First-principles data

r2SCAN+rVV10 gives the (011) facet of K₃SbO₄ (P2/c) a specific surface energy of 0.5 J m⁻².